DFT results

compound  space group  case  method  density of states within about 0.2 eV of the Fermi level [states/eV per atom]
Ti5VIr6 (001) surface  Immm, no. 71  d_slab = 18.2 Å  DFT (PBEsol)  0.885